Q: What does DFT-r2SCAN give for orthorhombic CoAsS (cobalt arsenide sulfide) in Pmn21?
A: The density is 6.25 g/cm³, the energy above competing phases is -65 meV/atom and the cohesive energy is 4.00 eV/atom.
Experimentally, CoAsS (cobaltite, Pca21) has a density of 6.33 g/cm³ (from specific gravity).

Task: estimate the DFT-r2SCAN result for tetragonal OSc2Sn2Sr2 in I4/mmm.
Answer: free path beyond which half of the heat is carried at 300 K by the Boltzmann equation in r2SCAN 23.2 nm and share of the heat-carrying phonons' scattering that is by four-phonon collisions at 300 K by the Boltzmann equation in r2SCAN 13.0 %